non-crystalline La18.9Hf15.1Pb3.8O62.3 / r2SCAN+rVV10 (remark: a learned potential made the glass) / density 7.670 g/cm³ / Young's modulus 92.3 GPa / mean coordination of the cations 6.28 / mean bond length 2.326 Å / formation energy -3.55 eV/atom